Computed values

With r2SCAN meta-GGA, we obtain for CdZn2F6 (space group No. 136) an average volume per atom of 12.7 Å³/atom.
Calculations on Mn13Ge2 (space group No. 2) with r2SCAN meta-GGA yield an average volume per atom of 14.8 Å³/atom.